Ru replacing vanadium (Ru_V) in A15 V3Pt (space group Pm-3n) (site fraction 1/24) was studied in HSE06, where its substitutional energy equals 0.09 eV.
Ir replacing Si (Ir_Si) in cubic perovskite strontium metasilicate (site fraction 1/8) was studied in DD-PBE0 (remark: doubtful: differences from other cells or methods may come from unequal k-meshes, smearings or other settings), where its largest atomic spin magnetic moment equals 0.632 μB.
Within SevenNet-l3i5 (machine-learned potential), the (10-10) face of Pd5Sn (space group R32) (d_slab = 8.3 Å) is found to have a surface energy of 1.33 J m-2.
CoNiB2 (space group C2/m) was studied in HSEsol+SOC, where its near-Fermi-level density of states (DOS, window half-width ≈ 0.4 eV) equals 0.256 states/eV per atom.
Within r2SCAN, Sn substituting for Si in orthorhombic MgSiN2 (space group Pna21) (1 in 8) is found to have a cell length a of 5.358 Å, a length of lattice vector b of 6.497 Å, a unit-cell edge length c of 5.046 Å, a mean dopant–neighbour distance over the 4 closest atoms of 2.020 Å and a relative change in volume per atom of 3.573 %.
The (010) face of YbPtGe (space group Pnma) (d_slab = 8.7 Å) was studied in HISS, where its work function Φ equals 3.95 eV.
A neutral Se vacancy defect (Vac_Se) (site 2 of 3) in Cd5ZnSe3Te3 (space group P3m1) (supercell of 36 atoms) was studied in PBEsol, where its computed max. energy gap near EF equals 0.416 eV and its computed gap between the highest occupied and lowest unoccupied levels equals 0.416 eV.
The (010) face of CN (space group Pnnm) (d_slab = 10.6 Å) was studied in HSEsol (remark: doubtful), where its work function Φ equals 4.31 eV.